Computed values

At the harmonic transition-state theory on rev-vdW-DF2 level, the Cl-transfer step from adsorbed CH3Cl to the Cu(111) surface, CH3Cl* → CH3* + Cl* (remark: this method missed its lab check on barriers) shows a lg(k_fwd/s⁻¹) at 200 °C of 5.9, a lg(k_fwd/s⁻¹) at 300 °C of 7.2, a lg(k_fwd/s⁻¹) at 400 °C of 8.2, a log10 of the backward rate constant in site⁻¹ s⁻¹ at 300 °C and unit coverages of 0.8 and a log10 of the fraction of gas-phase collisions with the surface that lead to reaction at 300 °C of -4.8.
At the DFT-PBEsol level, layered hexagonal (held flat) GaN with Li on 4.17% of the cation sites and P on 4.17% of the cation sites (stress-free, one quasi-random Ga44Li2P2N48 cell) (remark: not checked against measurements) shows an E − Ewz of 434.5 meV per formula unit.
According to HSE06 ΔSCF, an O atom (bonded to 2 Si at 1.59 to 1.66 Å with an angle of 167°; 2.6 Å from the defect's centre; 0.3 Å into the amorphous Si2N2O from the interface) at an O vacancy (charge 0; 0.1 Å into the Si from the interface) in a stack of Si(001)–Si2N2O interface (remark: atoms' shifts narrowly missed their lab check; one small model of the interface) has a defect-induced shift in the O 1s binding energy of the same atom of -0.23 eV.
At the RPBE on r2SCAN+rVV10 geometries level, the TiN/o-Hf0.5Zr0.5O2/TiN stack in short circuit ((001)-oriented Pca2_1 film, Ti-terminated (111) electrodes) (8 cation planes thick, ordered alloy, rock-salt TiN strained to fit the film, abrupt single-domain model, polarization counted from cubic fluorite, with V in place of all the outermost cations and 1/2 O added for each outermost cation at its top interface, polarized toward the top interface) (remark: not checked against measurements; sensitive to spin) shows a normal component of the electric field within the film (negative if directed against the polarisation) of 4.7 MV/cm.
According to DFT-PBEsol, layered hexagonal ZnO alloyed with Be (8.33% of the cation sublattice), flat layers imposed (on a wurtzite-phase (0001) template at -1% epitaxial strain, single quasirandom Zn44Be4O48 supercell) (remark: not checked against measurements) has a ΔE relative to the wurtzite film of 278.7 meV per formula unit.
At the rev-vdW-DF2 level, P at a subsurface interstitial site of Ir(100) (energetically most favourable site up to 2.15 Å into the slab, at 1.7 P atoms per square nanometre) (remark: this method missed its lab check on pure metals; the real surface reconstructs, unlike this one; a host atom moved far off its site) shows a ΔE_abs for PH3(g) → P(abs) + 3/2 H2(g) (negative if exothermic) of 0.03 eV.
According to harmonic transition-state theory on r2SCAN+rVV10//rev-vdW-DF2, the reaction HCOOH* → HCO* + OH* on Mo(110) precovered with 4.5 N(CH3)2 per nm² (1.12 nm² cell) (remark: the same calculation in rev-vdW-DF2 missed its lab check on clean surfaces' barriers; the layer rearranges into a higher form than its reference, and a lower one may exist; any barrier to entering the layer is left out) has a log10 of the reactive sticking coefficient at 300 °C, neglecting site blocking by the layer of 0.0.
At the HSE06 on r2SCAN geometries level, an O atom (bonded to 1 In, 1 Ga and 2 Zn; to 1 In, 1 Ga and 1 Zn without the defect; 3.99 Å from the defect) at interstitial H (charge -1; as a hydroxyl; nearest metals Zn at 2.3 Å, Ga at 2.5 Å, In at 2.7 Å, In at 3.0 Å and Ga at 3.1 Å) in amorphous In-Ga-Zn oxide (In:Ga:Zn = 2:3:1) (remark: such values missed their lab check; a learned potential made the glass; it may ionize in a larger cell; metals trap two of the electrons, and in HSE06 such forms are almost never as stable as charge +1; includes a lasting rearrangement of the glass; the sign means little, as η is near 1) shows a ¹⁷O C_Q of 2.92 MHz.
According to optB88-vdW//rev-vdW-DF2, AlI3_ads + CuI_ads → AlI4_ads + Cu_ads on mixed Al/Cu-terminated θ-CuAl2(101) (remark: the same calculation in rev-vdW-DF2 missed its lab check; further bonds break past the saddle; the top lies below the separated reactants or products) has an activation energy relative to the separately adsorbed reactants of 0.46 eV.
According to r2SCAN+rVV10, the reaction S-S + HCl → S-Cl + H-S of one molecule with one S-S bond in amorphous-phase GeS2 (at one 2.06 Å bond picked for a low transition state, with the attacked S bonded to 1 S and 1 Ge, and the leaving S to 2 S at an angle of 107° to the bond, at the transition state) (remark: a learned potential made the glass; the highest of 3 saddles; a higher saddle may lie on the way) has an imaginary normal-mode frequency with the remainder of the glass matrix immobilized of 463 cm^-1, a S(attacked)–S(leaving) distance of 2.08 angstrom, a S(attacked)–Cl(molecule) distance of 3.49 angstrom, a distance of the transferred hydrogen atom from the molecule's chlorine atom of 2.21 angstrom and a distance of the transferred hydrogen atom from the leaving sulfur atom of 1.39 angstrom.
According to HISS, interstitial O near the interface of amorphous HfO2 on amorphous InGaZnO4 (6.1 Å into the amorphous InGaZnO4 from interface 1, bonded to 1 In + 1 O + 1 Zn at charge 0, bonded to 3 Ga + 1 In at charge -2) (remark: one site in one model; a metastable level in HSE06; the same calculation in HSE06 missed its lab check) has a defect level (-1/-2) above EV of a-InGaZnO4 of 1.67 eV.
At the PBEsol ΔSCF on r2SCAN+rVV10 geometries level, a Ga atom (bonded to 3 C, and to O of the surface) of intact adsorbed GaMe3 on clean m-HfO2(001) (coverage = 0.95/nm2) (remark: not checked against measurements; the surface is metastable, as it has a lower form) shows a XPS shift ΔEB of Ga 2p3/2 relative to Ga with 3 C neighbours in trimethylgallium vapour of -1.08 eV.